DFT results

crystal  symmetry  system  functional  remark  result
CH3CCH adsorbed on Rh(211)  -  -  rev-vdW-DF2  -  d(C_ads–Rh_surf), shortest 2.07 Å; length of the longest C-H bond within the adsorbed species 1.11 Å; longest C–C bond in the adsorbed species 1.51 Å
Al3Sc  Pm-3m  iron diffusion via vacancies, substituting for Al, as a complex with a vacant Al site  RPBE on r²SCAN geometries  the same calculation in r2SCAN missed its lab check  Q at fixed vacancy concentration 1.45 eV
bare Co(0001) surface  -  C atom (in C6H15NSi; bonded to 3 H and C; one of 4 alike) of reacted SiH3(NiPr2) (split into C6H15NSi (on Co) and 2 × H (on Co)), surface coverage 1.19 nm⁻²  PBEsol ΔSCF on r²SCAN+rVV10 geometries  its lab check passed, but had no case like this; other products may be lower; the hole is probably overscreened in this small cell; a charge-transfer final state, so the main line may lie higher  C 1s binding energy (referenced to the Fermi level, calibrated to one measured line) 285.22 eV
gas-phase formation of In(NH2NH)Cl2 and HCl from InCl3 and N2H4 by protonolysis  -  -  ωB97M-V//ωB97X-D3(BJ)  -  enthalpy change of the reaction at 298 K 90.7 kJ mol⁻¹; reaction free energy ΔG at 100 °C and 1 bar 91.0 kJ mol⁻¹; reaction free energy ΔG at 200 °C and 1 bar 91.1 kJ mol⁻¹; reaction free energy ΔG at 300 °C and 1 bar 91.1 kJ mol⁻¹; reaction free energy ΔG at 400 °C and 1 bar 91.0 kJ mol⁻¹
SiH3I adsorbed on C49 TiSi2(021) with Si termination (a < c < b setting)  -  -  optB88-vdW//rev-vdW-DF2  the same calculation in rev-vdW-DF2 missed its lab check on binding energies; some starts fell apart, so it may be short-lived  harmonic Gibbs free energy of adsorption at 10 Pa and 200 °C 0.84 eV; harmonic Gibbs free energy of adsorption at 10 Pa and 300 °C 1.08 eV; harmonic Gibbs free energy of adsorption at 10 Pa and 400 °C 1.32 eV
cubic Dy2O3  -  B_i, each chemical potential set to the energy per atom of the pure element  HSE06 hybrid DFT  a lower state may be missing; the guest's 4f shell is frozen; not checked against measurements  defect formation energy with E_F halfway between the VBM and CBM -0.40 eV; lowest-formation-energy charge state at midgap 3 e; formation energy (charge +3, Fermi level at VBM) -8.61 eV; formation energy (charge +1, Fermi level at VBM) -0.82 eV; formation energy (charge 0, Fermi level at VBM) 3.72 eV; formation energy (charge -1, Fermi level at VBM) 8.59 eV
cerium-doped o-HfO2 (Pbcn), dopant content 9.38% of cation sites  -  no applied stress, one SQS realization with cell contents Hf29Ce3O64  r2SCAN meta-GGA  not checked against measurements  energy relative to the polar orthorhombic Pca2_1 phase 19.6 meV per formula unit
amorphous Co20Al80  -  melt-quenched  r²SCAN on PBEsol geometries  a learned potential made the glass  approx. PDOS_Co(E_F)/ΣPDOS(E_F) 72 %; approx. PDOS_Al(E_F)/ΣPDOS(E_F) 28 %
CH3CCCCH + O → CH2CCCCH + OH reaction with all species adsorbed on Mo(110)  -  -  harmonic transition-state theory on rev-vdW-DF2  this method missed its lab check on barriers  log10 of the forward rate constant in site⁻¹ s⁻¹ at 200 °C and unit coverages -2.8; log10 of the forward rate constant in site⁻¹ s⁻¹ at 300 °C and unit coverages -0.1; log10 of the forward rate constant in site⁻¹ s⁻¹ at 400 °C and unit coverages 1.8; log10 of the reverse rate constant in s⁻¹ at 300 °C, per site at unit coverages 9.8
the gas-phase insertion PtCl2(CO)2 + SiF2 → Pt(SiClF2)Cl(CO)2  -  -  CCSD(T)//ωB97X-D3(BJ)  the same calculation in ωB97M-V missed its lab check on transition metals' reaction enthalpies  enthalpy change of the reaction at 298 K -265.9 kJ mol⁻¹
amorphous hydrogenated silicon carbonitride (a-SiCN:H) containing 39 at.% hydrogen (Si36N22C28H54 model)  -  reaction Si-N + CH3OH → Si-OCH3 + H-N of one molecule with one Si-N bond, for one 1.75 Å bond between the attacked Si (bound to 1 H, 3 N) and the leaving N (bound to 3 Si, at 113° and 122° to the bond), selected for a low-energy transition state  r²SCAN+rVV10  the glass is a bond-switching model; the highest of 2 saddles  zero-point energy correction to the transition-state energy relative to the free gas and the empty glass -0.08 eV
amorphous InGaZnO4  -  O atom (bonded to 2 In and 2 Ga; 3.01 Å from the defect) at interstitial H (charge -1; as H on metal; nearest metals In at 1.7 Å, Ga at 2.4 Å, In at 2.6 Å, In at 3.1 Å and In at 3.2 Å)  r2SCAN meta-GGA  not checked against measurements; a learned potential made the glass; usually not the lowest form at this charge; without the cell's charged background, about 0.2 eV higher per unit of positive charge; with the core hole its sign may differ  initial-state O 1s binding energy relative to the average for oxygen in the defect-free film -0.17 eV; initial-state oxygen 1s core-electron binding energy minus that of the same atom without the defect -0.33 eV
free-standing (011) slab of polar orthorhombic (Pca21) HfO2 with 8 cation layers  -  1 by 2 cell, polar axis c, positive face gains 3 F⁻ and negative face has as many O swapped out for F per 74 Å² cell  r²SCAN+rVV10  not checked against measurements; it may have no barrier to the lower form; only metastable  interlayer relaxation between cation layers 7 and 8 relative to the bulk (numbered from the positive polar surface) -6.0 %
bare TiN(100)  -  reaction Mo(PhEt)2 → C16H19Mo* + H* (by C-H scission, on the surface's metal atoms; Mo(PhEt)2 = bis(ethylbenzene)molybdenum) at a full inhibitor layer of trimethoxy(propyl)silane (bound by Si(nPr)(OMe)3 → SiC5H13O2* + CH3O*; 1.7 per nm²), less one molecule per cell,, 1.78 nm² cell, gas at 10 Pa  transition-state theory on optB88-vdW//r²SCAN+rVV10  not checked against measurements; an unconfirmed saddle; its electronic state is in doubt; with estimated vibrations  Arrhenius activation energy referenced to the adsorbed state at 250 °C 1.14 eV; common logarithm of the forward reaction rate coefficient (per second, from the adsorbed state) at 250 °C 1.9; log10(k_−1/s⁻¹) for the reverse step at 250 °C -1.8; log10 of the fraction of impinging molecules that react at 250 °C -6.4
gas-phase reaction SiCl3OC(CH3)(CHC(CH3)(O)) → SiCl3OC(CH3)(CHC(CH2)(O)) + H  -  -  r²SCAN+rVV10//PBE0-D3(BJ)  not checked against measurements  reaction enthalpy Δ_rH at T = 298 K 363.3 kJ mol⁻¹
amorphous In-Ga-Zn-O (In:Ga:Zn = 2:1:1)  -  Zn atom (neighbours O at 1.91, 1.95 and 2.02 Å; H at 1.72 Å; nearest metal Zn at 2.98 Å; 1.72 Å from the defect) at an O vacancy holding two H (charge +2; as one H on metal and a hydroxyl; the missing O was bonded to 1 In, 1 Ga and 2 Zn; nearest metals In at 1.8 Å, Zn at 2.0 Å, Zn at 2.2 Å, Ga at 2.4 Å and Zn at 3.6 Å)  HSE06 on r²SCAN geometries  such values missed their lab check; a learned potential made the glass  ⁶⁷Zn C_Q -27.6 MHz; quadrupolar asymmetry parameter η_Q 0.72
amorphous In-Ga-Zn oxide (In:Ga:Zn = 3:1:2)  -  O atom (bonded to 3 In and 1 Zn; 2.91 Å from the defect) at an O vacancy (charge +2; the missing O was bonded to 2 In and 1 Zn; nearest metals Zn at 2.0 Å, In at 2.3 Å, In at 2.6 Å, Ga at 3.2 Å and Zn at 3.3 Å)  HSE06 on r²SCAN geometries  such values missed their lab check; a learned potential made the glass  oxygen-17 quadrupolar coupling C_Q -2.04 MHz
zinc-blende GaAs  -  B_i, charge state +1  r2SCAN meta-GGA  -  smallest eigenvalue of the on-site force-constant matrix of B 9.9 eV/Å²; B self-force constant in the principal direction of intermediate stiffness 9.9 eV/Å²; B self-force constant along the stiffest principal axis 18.6 eV/Å²
BaZnSi  P63/mmc  r2SCAN-relaxed structure  r²SCAN + SOC + Boltzmann transport with a constant mean free path  the same calculation in r2SCAN missed its lab check; the mean Hall coefficient's sign depends on the scattering that is assumed; so anisotropic that a polycrystal's value can lie far from the mean  low-field Hall coefficient R_0 for H ∥ a at T = 295 K -22.9 ×10⁻¹⁰ m³/C; low-field ordinary Hall coefficient R_H at 295 K for B ∥ c 9.45 ×10⁻¹⁰ m³/C; directional mean of the ordinary Hall coefficient for ω_cτ ≪ 1 at 295 K (R_H < 0 for electrons) -12.1 ×10⁻¹⁰ m³/C
amorphous Al2O3 film surface with an areal OH density of 7.2/nm²  -  reaction MoCl5 → MoCl4* + Cl* at a full inhibitor layer of 1-octanethiol (bound by OctSH + OH* → C8H17S* + H2O; 4.5 per nm²), at a gas pressure of 10 Pa, in a 1.11 nm² simulation cell  transition-state theory on rev-vdW-DF2//r²SCAN+rVV10  not checked against measurements; from a constrained structure, not a true saddle; one patch of a glass that a learned potential made; the final products' energy is unknown; the slab has a lower form; with estimated vibrations  log10 of the net rate per site in s⁻¹ at 250 °C, ignoring competing reactions -27.3; log10 of the net rate per site in s⁻¹ at 400 °C, ignoring competing reactions -21.8; log10 of the net rate per site in s⁻¹ at 550 °C, ignoring competing reactions -18.2
Ia-3 In2O3 with 9.5×10²⁰ Ti atoms/cm³ occupying 3.12% of the In positions  -  periodically repeated neutral dopants, site with 6 O neighbors and point symmetry 2, r2SCAN lattice constants of the pristine host, no SOC  HSE06 on r²SCAN geometries  not checked against measurements; another form is close in energy, and other methods may prefer it  scattering potential of the dopant for conduction electrons (product of cell volume and r.m.s. matrix element, wave vector change 0.62 Å⁻¹, 1.21 eV from the band edge) 52 eV Å³
Li2In  Cmcm  r2SCAN-relaxed structure, c < a < b  r²SCAN + SOC  -  ballistic-limit conductance per cross-sectional area, current crossing the (111) plane 0.484 ×10¹⁵ S/m²
WO2Cl2 + AlH3 → WH(O)2Cl + AlH2Cl (gas-phase ligand exchange)  -  -  ωB97M-V//ωB97X-D3(BJ)  not checked against measurements  enthalpy change of the reaction at 298 K -40.7 kJ mol⁻¹; reaction free energy ΔG at 100 °C and 1 bar -49.3 kJ mol⁻¹; reaction free energy ΔG at 200 °C and 1 bar -51.6 kJ mol⁻¹; reaction free energy ΔG at 300 °C and 1 bar -53.9 kJ mol⁻¹; reaction free energy ΔG at 400 °C and 1 bar -56.2 kJ mol⁻¹
polar Pca2₁ phase of Hf0.5Zr0.5O2 with 6.25 cat.% Sc and compensating vacancies on 1.56% of O sites  -  film constrained in plane to the (111) net of the polar phase, biaxially strained by -2%, own lowest-energy orientation, alloy modeled by one Hf15Zr15Sc2O63 SQS  r²SCAN+rVV10  -  cell volume normalized per cation site 32.76 Å^3; average biaxial film stress σ_f (compressive negative) -8.1 GPa
polar orthorhombic ZrO2 with Ti substituting for 6.25% of the cations  -  (001) film, +1% biaxial strain, Zr30Ti2O64 SQS cell, single domain, axis 1 = long axis, axis 3 ∥ P (fluorite reference)  DFT-LDA  not checked against measurements  stiffness matrix element C44 81 GPa; stiffness matrix element C55 74 GPa; stiffness matrix element C66 115 GPa
Mg + Ba system (two neutral atoms in free space)  -  state: lowest found, energy reference: free atoms  scalar-relativistic Hartree-Fock  not checked against measurements  E_int at R = 1.8 Å 11.40 eV; E_int at R = 2 Å 6.835 eV; E_int at R = 2.2 Å 4.365 eV; E_int at R = 2.4 Å 2.935 eV; E_int at R = 2.6 Å 2.002 eV; E_int at R = 2.8 Å 1.270 eV
H2S on the unpassivated, W-terminated (0001) surface of WC  -  molecular adsorption, coverage 1.14 nm⁻²  vdW-DF2  the same calculation in r2SCAN+rVV10 missed its lab check; at best metastable, as a reacted form is lower in r2SCAN+rVV10  ΔE_ads (negative means binding) -0.52 eV
c-Si  -  C_Si-N_i pair, q = +1, point group Cs  HSE06 at r²SCAN's lattice  -  shortest N–Si bond length at the defect (64-site supercell, single k-point) 1.691 Å; shortest C–Si bond length at the defect (64-site supercell, single k-point) 1.866 Å
ferroelectric o-phase (Pca21) Hf0.5Zr0.5O2 (111) layer between two grounded Ru (0001) contacts  -  6 cation planes thick, ordered alloy, hcp Ru strained to fit the film, abrupt single-domain model, polarization counted from cubic fluorite, with La in place of all the outermost cations and 1/2 O removed for each outermost cation at its top interface, at the top electrode  PBEsol on r²SCAN+rVV10 geometries  the same calculation in r2SCAN+rVV10 missed its lab check; includes any change in the interface's bonding  ΔΦ_B for electrons (P away from electrode − P toward electrode) 0.24 eV
gas-phase dissociative electron attachment e⁻ + Mg(iPr)Cl → Mg(iPr)⁻ + Cl  -  -  CCSD(T)//ωB97X-D3(BJ)  not checked against measurements  thermochemical reaction threshold ΔE(0 K) 3.88 eV
amorphous SiO2 with a methylated surface, used as a model of SiOCH, having 2.8 Si-CH3 and 1.4 OH per square nanometer  -  bis(cyclopentadienyl)cobalt adsorbed on a full inhibitor layer of (dimethylamino)trimethylsilane (bound by SiMe3(NMe2) + H* → SiC3H9* + C2H7N; 0.7 per nm²), in-plane cell area 1.45 nm²  rev-vdW-DF2//r²SCAN+rVV10  not checked against measurements; one patch of a glass that a learned potential made; the slab may have a lower form  adsorption energy of the intact molecule, negative when bound -0.55 eV
Cu  Fm-3m  jump of one solute Ga atom into a neighboring Cu vacancy, 2.53 Å jump with fractional vector 0, 0.5, 0.5  r2SCAN meta-GGA  not checked against measurements  migration energy E_m 0.56 eV